Calculated properties

compound  space group  system  method  remark  surface energy σ [J m⁻²]
InI  Cmcm  (001) surface, 14.1 Å thick layer  SCAN  doubtful: it includes the strain energy of another functional's geometry  0.14
GaAl2P2As  Imm2  (010) surface, 5.9 Å thick layer  DFT (PBEsol)  -  1.05
TaMo2SbN2  P4mm  (110) surface, 8.7 Å film  PET-OMAD-S (machine-learned potential)  -  1.21
Al2AgCo  P4/mmm  (110) surface, 4.1 Å thick layer  DFT (PBE)  -  1.44